[HSE06] Li2B2S5 (Cmcm), C substituting for B, 1 in 8: lattice parameter a = 15.87 Å, lattice constant b = 6.525 Å, unit-cell parameter c = 6.944 Å, average distance from the impurity site to the 3 nearest atoms = 1.730 Å, relative change in mean atomic volume = -0.681 %
[SCAN+rVV10] chalcopyrite MgSiP2 (I-42d, #122), Ag_Mg, 1-in-10 replacement (remark: doubtful: it includes the strain energy of another functional's geometry): substitution energy = 2.3 eV
[HSE06] Zn2RhLa6 (P-62m, #189), neutral Zn_i, 27-atom cell, chemical potentials of the pure elements (remark: doubtful: it includes the strain energy of another functional's geometry): defect formation energy = -0.4 eV
[SOGGA] La3YSc2O9 (Cm): calculated maximum bandgap in the neighbourhood of the Fermi energy = 3.619 eV, calculated electronic gap between occupied and empty levels = 3.619 eV